Computed values

Task: estimate the PBE0-D3(BJ) on r2SCAN+rVV10 geometries result for the reaction Si-O + H2 → Si-H + H-O of one molecule with one Si-O bond in organosilicate glass (SiCOH) with one methyl group to three Si (modelled as Si30C10O55H30) (at one 1.61 Å bond picked as typical, with the attacked Si bonded to 4 O, and the leaving O to 2 Si at an angle of 132° to the bond) (remark: the same calculation in r2SCAN+rVV10 missed its lab check on reaction energies; the glass is a bond-switching model).
Answer: reaction energy relative to the gas-phase molecule and the pristine glass (negative = exothermic) 1.49 eV

Q: What does LDA give for a superlattice of alternating rutile TiO2 and SnO2 layers in the (100) orientation (fully relaxed P2/m cell, 3/1 cation-plane repeat, ideal rutile coordinate system) (remark: not checked against measurements)?
A: The lattice parameter along the a axis is 4.605 angstrom, the lattice constant b is 4.598 angstrom, the c-axis lattice constant is 2.983 angstrom and the V/f.u. is 31.58 Å3.

Task: estimate the PBEsol result for Sn_2 on clean GaN(10-10) (lowest total energy among the structures sampled, no cluster-surface reaction) (remark: the same calculation in r2SCAN+rVV10 missed its lab check; the program warned about an electronic state).
Answer: binding energy per atom relative to free atoms (positive = bound) 3.26 eV

Task: estimate the ωB97M-V without VV10//ωB97X-D3(BJ) result for gaseous GeH3(SMe) (name: (methanethiolato)germane) (remark: not checked against measurements).
Answer: mean electronic polarisability at zero frequency 10.1 Å3

Task: estimate the HSE06 ΔSCF on r2SCAN+rVV10 geometries result for a Cl atom (bonded to Ta; Cl-Ta 2.25 Å) of intact adsorbed TaCl5 on a-SiO2 (4.1 Si-CH3/nm²) (θ = 0.69 nm⁻²) (remark: its lab check passed, but had no case like this; one small patch, and a learned potential made the glass).
Answer: Cl 2p3/2 core-electron binding energy (CEBE) from the adsorbate-free substrate's vacuum level on a scale anchored to one measured line 204.94 eV

Task: estimate the rev-vdW-DF2 result for the Si(CH3)3(OC(CH3)(CHC(CH3)(O))) adsorbate on the (0001) surface of cobalt (remark: this method missed its lab check on binding energies).
Answer: harmonic Gibbs free energy of adsorption at 10 Pa and 200 °C -0.32 eV, harmonic Gibbs free energy of adsorption at 10 Pa and 300 °C 0.02 eV and harmonic Gibbs free energy of adsorption at 10 Pa and 400 °C 0.36 eV

Q: What does r2SCAN+rVV10//rev-vdW-DF2 give for the reaction CCCHCHCHCC* → CCCHCCHCC* + H* on Ru(10-15) (remark: not checked against measurements)?
A: The reaction energy for separately adsorbed reactants and products is -0.26 eV.

Task: estimate the r²SCAN result for a Zn atom (bonded to 4 O; 2.98 Å from the defect) at an O vacancy holding one H (charge +1; as H on metal; the missing O was bonded to 2 In and 1 Zn; nearest metals In at 1.9 Å, In at 2.2 Å, Zn at 3.0 Å, Ga at 3.2 Å and In at 3.7 Å) in amorphous multicomponent oxide with In, Ga and Zn cations in a mole ratio of 3:1:1 (remark: such values missed their lab check; a learned potential made the glass; includes a lasting rearrangement of the glass).
Answer: C_Q (e²qQ/h) of ⁶⁷Zn -23.8 MHz and asymmetry parameter η of the electric field gradient tensor 0.55

Task: estimate the r²SCAN result for a Zn atom (bonded to 5 O; 2.64 Å from the defect) at interstitial H (charge +1; as a hydroxyl; nearest metals Ga at 2.3 Å, Zn at 2.4 Å, Zn at 2.6 Å, In at 2.8 Å and In at 2.8 Å) in am-InGaZnO4 (remark: such values missed their lab check; a learned potential made the glass; includes a lasting rearrangement of the glass).
Answer: C_Q (e²qQ/h) of ⁶⁷Zn 15.9 MHz and asymmetry parameter η of the electric field gradient tensor 0.37

Q: What does optB88-vdW//rev-vdW-DF2 give for the reaction MoO2I2(g) + Si2H6(g) → Mo(s) + 2 SiO(g) + 3 H2(g) + 2 I(g) (remark: this method missed its lab check, putting depositions too far uphill)?
A: The electronic energy change of the reaction, ΔE is 5.39 eV, the Gibbs free energy of reaction at 200 °C and 1 bar partial pressure of each gas is 2.48 eV, the Gibbs free energy of reaction at 300 °C and 1 bar partial pressure of each gas is 1.91 eV and the Gibbs free energy of reaction at 400 °C and 1 bar partial pressure of each gas is 1.34 eV.

Q: What does ωB97M-V//ωB97X-D3(BJ) give for the Ge + Br⁺ dissociation channel of gas-phase GeBr⁺ (remark: not checked against measurements; an atom's spin-orbit lowering may be too small)?
A: The 0 K dissociation energy is 7.88 eV.

Q: What does DD-PBE0 on HSE06 geometries give for a Mg substitutional in c-elemental silicon (charge +1, spin 3/2, about Td symmetry, nucleus: Si with 3 Si at 2.33 Å and 1 Mg at 2.59 Å, 2.59 Å from the atom with the most spin, mean of 4 alike) (remark: the isotropic part lacks core polarization)?
A: The A_iso(²⁹Si) is -15.5 MHz and the anisotropic ²⁹Si hyperfine constant b (A∥ = a + 2b) is -11.5 MHz.

Q: What does r2SCAN+rVV10 give for monoclinic (P21/c) Hf0.5Zr0.5O2 with Y on 12.5% of the cation sites and Ta on 12.5% of the cation sites (stress-free, one quasi-random Hf12Zr12Y4Ta4O64 cell) (remark: not checked against measurements)?
A: The B_H is 162 GPa and the G_VRH is 93 GPa.

Q: What does ωB97X-D3(BJ) give for gaseous F3NO⁻ (doublet, anion of: trifluoramine oxide)?
A: The N–O separation is 1.126 angstrom, the smallest nitrogen–fluorine internuclear separation (central atom to ligand) is 1.746 angstrom, the longest N(center)–F(ligand) distance is 1.759 angstrom, the smallest angle subtended at nitrogen by two bonded fluorine atoms is 108 degrees, the ∠(F–N–F)_max is 109 degrees and the F–N–O valence angle is 110 degrees.

Q: What does rev-vdW-DF2 give for the reaction Mo(CH3C(CH2)(CH3)N)((CH3)3CN)* → Mo((CH3)3CN)* + CH3C(CH2)(CH3)N* on Si-terminated tetragonal MoSi2(112) (remark: this method missed its lab check; a much lower path may exist; no saddle, and the path may rise further)?
A: The barrier along the proposed path, relative to the adsorbed reactant is 1.11 eV.

Task: estimate the B2GP-PLYP-D3(BJ)//ωB97X-D3(BJ) result for the SbHCl⁺ + H + 2e⁻ channel in electron ionization of gaseous SbH2Cl (remark: not checked against measurements).
Answer: minimum energy thermochemically required for the reaction at 0 K 11.04 eV